CaCd2As2 in P-3m1 by HSE06@PBE → calculated band gap 0.78 eV